First-principles data

Q: What does vdW-DF2 give for the BaCa3Pd(10-10) surface (P63/mmc) (thickness t = 7.0 Å) (remark: doubtful)?
A: The DOS near EF (about ±0.2 eV) is 0.819 states/eV per atom.

Task: estimate the LDA result for Mn substituting for Fe in FeAl6 (Cmcm) (1 in 4) (remark: doubtful: it includes the strain energy of another functional's geometry).
Answer: ΔE_sub 0.21 eV

Task: estimate the r2SCAN result for Cu substituting for Ag in AgZnGaS3 (Cm) (1 in 6).
Answer: lattice parameter a 12.86 angstrom, b lattice parameter 3.799 angstrom, lattice constant c 5.604 angstrom, mean dopant–neighbour distance over the 4 closest atoms 2.340 angstrom and ΔV_atom/V_atom -1.530 %

Q: What does r2SCAN+D4 give for Ag incorporated on the Mg sublattice in Mg2Al3B10 (P6/mmm) (12.5% Ag doping) (remark: doubtful: differences from other cells or methods may come from unequal k-meshes, smearings or other settings)?
A: The DOS near EF (about ±0.4 eV) is 0.106 states/eV per atom.

Task: estimate the HSE06 result for P incorporated on the Se sublattice (6-fold site) in Nb3Se4 (P63/m) (1 out of 24).
Answer: ΔE_sub 0.17 eV

Task: estimate the r2SCAN result for Cs4K4Te3Se (I4mm).
Answer: calculated E_gap 2.47 eV

Q: What does LDA give for HfAuN (Pmmn) (remark: doubtful: it includes the strain energy of another functional's geometry)?
A: The E_f is -1.32 eV per atom.

Q: What does r2SCAN-L give for Ir4Pt2Al3Co3 (I4/mmm)?
A: The net magnetization is 0.37 μB per atom.